clean RuAl(110), O atom (in O3Ru; bonded to Ru) of reacted RuO4 (split into O2Ru (on Al and Ru) and 2 × O (on Al and Ru)), at a coverage of 1.00/nm² by PBEsol ΔSCF on r2SCAN+rVV10 geometries (remark: not checked against measurements; other products may be lower) -> chemical shift of the oxygen 1s binding energy relative to oxygen bonded to ruthenium in RuO4 vapour, corrected by adding the work function of the adsorbate-free surface -5.15 eV
Cu native-oxide surrogate, Cu2O(100) with 5.6 bridging OH per square nanometer, bis(ethylcyclopentadienyl)ruthenium adsorbed on a full inhibitor layer of (dimethylamino)trimethylsilane (bound by SiMe3(NMe2) + H* → SiC3H9* + C2H7N; 2.8 per nm²), 1.43 nm² supercell by optB88-vdW//r2SCAN+rVV10 (remark: not checked against measurements) -> molecular adsorption energy (negative if bound) -0.91 eV
O substituting for one Si atom in the topmost atomic layer of Si-terminated C54 TiSi2(111), lattice parameters a < b < c, O moves off the lattice site on relaxation by rev-vdW-DF2 (remark: this method missed its lab check on pure metals; the clean surface is partly reconstructed) -> E_f(O_Si) referenced to H2O(g) − H2(g) and solid Si -0.92 eV, ΔE_seg (this site minus the equivalent site at 4.4 Å depth) -2.51 eV
rearranged form of amorphous SiO2 with OH, recoil ejection of OH from the surface, COM kick to OH along the outward normal, E_recoil = 7.304 eV, 1 O-Si bond to slab, group's O at depth 0.31 Å from topmost atom, A_cell = 1.45 nm², T = 0 K, one run by r2SCAN molecular dynamics (remark: a learned potential made the glass) -> maximum substrate atom displacement at the moment of OH escape 1.10 Å
interstitial hydrogen close to the interface of a HfO2/SiO2 bilayer on (001)-oriented Si0.75Ge0.25 biaxially strained to the Si lattice constant, 0.6 Å into the amorphous SiO2 from interface 4, the lower (001) face of Si0.75Ge0.25 against SiO2, bonded to 2 Si at charge +1, bonded to 1 Si at charge -1 by HSE06 hybrid DFT (remark: one site in one model; a lower state of another sort isn't counted; its depth differs with its charge; this method missed its lab check) -> thermodynamic charge transition level ε(0/-1) referenced to the Si0.75Ge0.25 valence band maximum 0.78 eV, EC − Et (0/-1, Si0.75Ge0.25) 0.13 eV, (0/-1) charge transition level above the VBM of amorphous HfO2 4.29 eV, (0/-1) charge transition level below the CBM of amorphous HfO2 1.27 eV, (0/-1) charge transition level above the VBM of amorphous SiO2 4.87 eV, (0/-1) charge transition level below the CBM of amorphous SiO2 2.61 eV
2-atom Co cluster on CH3-terminated Si(111), with one CH3 per top-layer Si atom, before reaction with the surface by HSE06+D3(BJ)//r2SCAN+rVV10 (remark: the same calculation in r2SCAN+rVV10 missed its lab check; may include a change of the surface itself; an atom lies within the surface; a much lower form may have been missed; the flat form isn't level) -> energy of the heaped or upright form less the flat-lying form 2.80 eV
I_S in free-standing monolayer 1T-HfS2 by r2SCAN+rVV10 -> stable charge state at midgap Fermi level 1 e
Ca/Si co-doped zinc-blende Al0.67Sc0.33N (4.17% Ca and 4.17% Si, as fractions of cation sites), no applied stress, one SQS realization with cell contents Al28Sc16Si2Ca2N48 by r2SCAN+rVV10 -> mean atomic charge of Al from Bader analysis 2.48 e, mean atomic charge of Sc from Bader analysis 1.86 e, mean atomic charge of Ca from Bader analysis 1.41 e, mean atomic charge of Si from Bader analysis 3.12 e, mean atomic charge of N from Bader analysis -2.26 e
cleavage of free SFCl⁺ into SCl and F with the charge retained on the F fragment by ωB97M-V//ωB97X-D3(BJ) (remark: not checked against measurements) -> energy of dissociation at 0 K 11.37 eV
the fcc Cu(111) / CsCl-type OsSi(110) junction, listed from the bottom up, matched at 18:8 surface cells, strained by up to 1.5%, close-packed rows parallel by r2SCAN meta-GGA (remark: an idealized interface) -> d_int between the lower Cu and the upper OsSi 2.23 Å, nearest-neighbor Cu-Si separation between the lower Cu and the upper OsSi 2.36 Å, nearest-neighbor Cu-Os separation between the lower Cu and the upper OsSi 2.54 Å
W_6 cluster on 1L-WSe2, before reaction with the surface by DFT (PBEsol) (remark: the same calculation in r2SCAN+rVV10 missed its lab check) -> energy of the heaped or upright form less the flat-lying form -3.25 eV
a shorted capacitor of polar (Pca21) ZrO2 (111) between Cu(111) electrodes, 6 cation planes thick, fcc Cu strained to fit the film, abrupt single-domain model, polarization counted from cubic fluorite by RPBE on r2SCAN+rVV10 geometries (remark: the same calculation in r2SCAN+rVV10 missed its lab check; the electrode is strained by up to 5.3%; includes any change in the interface's bonding) -> change in electron Schottky barrier height on polarization reversal (P away from minus toward the electrode) 0.13 eV
substitutional S on the Si site at the coherent C54 TiSi2(001)/O-terminated α-quartz SiO2(0001) interface, 1 solute per 0.59 nm², 1:1 surface-cell coincidence, twist 0.1°, SiO2 strain -2.9% and -3.4%, axes set so that a < b < c by RPBE (remark: the same calculation in r2SCAN missed its lab check; an idealized interface, with no sites tried inside the SiO2; the conductor would break within itself first; the fracture surfaces are metastable; the bare oxygen-rich face may have a lower form) -> effect of solute on work of separation, per solute atom, Rice-Wang (positive = cohesion-enhancing, negative = embrittling), TiSi2-side fracture surface carrying the solute -1.62 eV
O vacancy with 2 added F atoms near the amorphous HfO2/amorphous In2O3 interface, 6.5 Å deep in a-In2O3, measured from interface 1 by HSE06 hybrid DFT (remark: one site in one model; a lower structure may be missing; not checked against measurements) -> binding energy (positive if bound) relative to 2 separate atoms of interstitial F 5.8 Å into the amorphous In2O3, Fermi level at the VBM of amorphous In2O3 -2.19 eV, dissociation energy into 2 separate interstitial F atoms 5.8 Å into amorphous In2O3 (positive if bound), Fermi level at midgap in amorphous In2O3 0.87 eV, E_bind (>0 if bound) with respect to 2 separate F_i at 5.8 Å inside a-In2O3, EF at the a-In2O3 conduction-band minimum 2.10 eV
an isolated pair of neutral Ag and Te atoms, lowest electronic state found, spin-unrestricted by scalar-relativistic LDA (remark: unlike r2SCAN's) -> twice the total spin projection (2S_z) at 0.35 Å 1
anatase TiO2 (I41/amd), Fe dopant on a Ti site, charge -1, spin 5/2, about D2d symmetry, nucleus: Fe with 6 O at 1.98 to 2.04 Å, part of the defect and with the most spin by PBEsol on HSE06 geometries -> Voronoi atomic spin population ρ 3.971 electrons